First-principles data

1. first intermediate in the aqueous cleavage of the Si-Si bond of SiH2-SiH2 in the ring SiH2(SiH2)5 (a cluster model of amorphous silicon) by water, 3 further explicit waters, in pure water, associative path; at this point: adduct: ωB97M-V/SMD//B3LYP-D4 Si-Si Wiberg bond order (bond to the leaving group) 0.95, intrinsic atomic orbital charge on the central Si 0.53 e, intrinsic atomic orbital charge on the leaving Si 0.16 e, Si-O Wiberg bond order (new bond) 0.37
2. first transition state in the aqueous cleavage of the Si-Si bond of SiH2(OH)-SiH3 (a cluster model of silicon) by F⁻, 3 further explicit waters, etchant at 1 mol/L, associative path; at this point: Si-F forms: ωB97M-V/SMD//B3LYP-D4 Si-Si Wiberg bond order (bond to the leaving group) 0.95, intrinsic atomic orbital charge on the central Si 0.89 e, intrinsic atomic orbital charge on the leaving Si 0.34 e, Si-F Wiberg bond order (forming bond) 0.16
3. first transition state in the aqueous cleavage of the Si-Si bond of Si(OSiH3)2(SiH3)-SiH3 (a cluster model of silicon under its native oxide) by OH⁻, 3 further explicit waters, etchant at 1 mol/L, associative path; at this point: Si-O forms and H transfer: ωB97M-V/SMD//B3LYP-D4 Si-Si Wiberg bond order (bond to the leaving group) 0.93, intrinsic atomic orbital charge on the central Si 1.06 e, intrinsic atomic orbital charge on the leaving Si 0.34 e, Si-O Wiberg bond order (forming bond) 0.09
4. first intermediate in the aqueous cleavage of the Si-Si bond of SiH2(OH)-SiH3 (a cluster model of silicon) by HF2⁻, 3 further explicit waters, etchant at 1 mol/L, associative path; at this point: adduct: ωB97M-V/SMD//B3LYP-D4 Si-Si Wiberg bond order (bond to the leaving group) 0.95, intrinsic atomic orbital charge on the central Si 0.92 e, intrinsic atomic orbital charge on the leaving Si 0.31 e, Si-F Wiberg bond order (new bond) 0.41
5. first transition state in the aqueous oxidation of the Si-Si bond of Si(GeH3)(SiH3)(OH)-SiH3 (a cluster model of SiGe) by H2O2, 3 further explicit waters, etchant at 1 mol/L, multistep oxidation; at this point: Si-O forms and H transfer: ωB97M-V/SMD//B3LYP-D4 Si-Si Wiberg bond order (bond to the leaving group) 0.93, intrinsic atomic orbital charge on the central Si 0.68 e, intrinsic atomic orbital charge on the leaving Si 0.34 e, Si-O Wiberg bond order (forming bond) 0.32
6. the intermediate in the aqueous oxidation of the Si-Si bond of Si(OH)-Si across the dimer of a nine-atom cage cut from Si(100) and capped with H (a cluster model of silicon) by HO2⁻, 3 further explicit waters, etchant at 1 mol/L, multistep oxidation; at this point: adduct: ωB97M-V/SMD//B3LYP-D4 Si-Si Wiberg bond order (bond to the leaving group) 0.87, intrinsic atomic orbital charge on the central Si 0.81 e, intrinsic atomic orbital charge on the leaving Si -0.04 e
7. intermediate in the aqueous oxidation of the Si-Si bond of Si(AsH2)(SiH3)(OH)-SiH3 (a cluster model of silicon with arsenic) by H2O2, 3 further explicit waters, etchant at 1 mol/L, multistep oxidation; at this point: adduct: ωB97M-V/SMD//B3LYP-D4 Si-Si Wiberg bond order (bond to the leaving group) 0.91, intrinsic atomic orbital charge on the central Si 0.83 e, intrinsic atomic orbital charge on the leaving Si 0.32 e
8. the first transition state in the aqueous cleavage of the Si-Si bond of SiH2-SiH2 in the ring SiH2(SiH2)3 (a cluster model of amorphous silicon) by OH⁻, 3 further explicit waters, etchant at 1 mol/L, direct path with no adduct; at this point: Si-O forms and Si-Si breaks: ωB97M-V/SMD//B3LYP-D4 Si-Si Wiberg bond order (bond to the leaving group) 0.93, intrinsic atomic orbital charge on the central Si 0.29 e, intrinsic atomic orbital charge on the leaving Si 0.15 e, Si-O Wiberg bond order (forming bond) 0.09
9. second transition state in the aqueous cleavage of the Si-Si bond of Si(OH)2F-SiH3 (a cluster model of silicon) by water, 3 further explicit waters, in pure water, associative path; at this point: Si-Si breaks and 3 H transfers: ωB97M-V/SMD//B3LYP-D4 Si-Si Wiberg bond order (bond to the leaving group) 0.13, intrinsic atomic orbital charge on the central Si 1.97 e, intrinsic atomic orbital charge on the leaving Si -0.31 e
10. second transition state in the aqueous cleavage of the Si-Si bond of SiH2(OH)-Si(OH)3 (a cluster model of silicon) by HF2⁻, 3 further explicit waters, etchant at 1 mol/L, associative path; at this point: Si-F forms: ωB97M-V/SMD//B3LYP-D4 Si-Si Wiberg bond order (bond to the leaving group) 0.84, intrinsic atomic orbital charge on the central Si 0.87 e, intrinsic atomic orbital charge on the leaving Si 1.45 e, Si-F Wiberg bond order (forming bond) 0.16
11. the first transition state in the aqueous oxidation of the Si-Si bond of SiH2(OH)-SiH2BH3⁻ (a cluster model of boron-doped silicon) by peracetic acid, 3 further explicit waters, etchant at 1 mol/L, multistep oxidation; at this point: Si-O forms: ωB97M-V/SMD//B3LYP-D4 Si-Si Wiberg bond order (bond to the leaving group) 0.95, intrinsic atomic orbital charge on the central Si 0.78 e, intrinsic atomic orbital charge on the leaving Si 0.32 e, Si-O Wiberg bond order (forming bond) 0.21
12. the second transition state in the aqueous cleavage of the Si-Si bond of SiH2(OH)-SiH2SiH3 (a cluster model of silicon) by HF, 3 further explicit waters, etchant at 1 mol/L, associative path; at this point: Si-Si breaks: ωB97M-V/SMD//B3LYP-D4 Si-Si Wiberg bond order (bond to the leaving group) 0.11, intrinsic atomic orbital charge on the central Si 1.42 e, intrinsic atomic orbital charge on the leaving Si -0.35 e
13. first transition state in the aqueous oxidation of the Si-Si bond of Si(SiH3)(OH)2-SiH3 (a cluster model of silicon) by H2O2 with HF, 3 further explicit waters, etchant at 1 mol/L, its parts already together, multistep oxidation; at this point: Si-O forms and H transfer: ωB97M-V/SMD//B3LYP-D4 Si-Si Wiberg bond order (bond to the leaving group) 0.90, intrinsic atomic orbital charge on the central Si 1.08 e, intrinsic atomic orbital charge on the leaving Si 0.31 e, Si-O Wiberg bond order (forming bond) 0.28
14. first transition state in the aqueous cleavage of the Si-Si bond of Si(SiH3)2(OH)-SiH3 (a cluster model of silicon) by HF2⁻, 2 further explicit waters, etchant at 1 mol/L, associative path; at this point: Si-F forms and 2 H transfers: ωB97M-V/SMD//B3LYP-D4 Si-Si Wiberg bond order (bond to the leaving group) 0.96, intrinsic atomic orbital charge on the central Si 0.49 e, intrinsic atomic orbital charge on the leaving Si 0.37 e, Si-F Wiberg bond order (forming bond) 0.07
15. second intermediate in the aqueous cleavage of the Si-Si bond of Si(OH)3-SiH3 (a cluster model of silicon) by water, 2 further explicit waters, in pure water, associative path; at this point: adduct: ωB97M-V/SMD//B3LYP-D4 Si-Si Wiberg bond order (bond to the leaving group) 0.82, intrinsic atomic orbital charge on the central Si 1.56 e, intrinsic atomic orbital charge on the leaving Si 0.18 e
16. the first transition state in the aqueous oxidation of the Si-Si bond of Si(SiH3)2F-SiH3 (a cluster model of silicon) by H2O2, 3 further explicit waters, etchant at 1 mol/L, multistep oxidation; at this point: Si-O forms and H transfer: ωB97M-V/SMD//B3LYP-D4 Si-Si Wiberg bond order (bond to the leaving group) 0.94, intrinsic atomic orbital charge on the central Si 0.57 e, intrinsic atomic orbital charge on the leaving Si 0.36 e, Si-O Wiberg bond order (forming bond) 0.34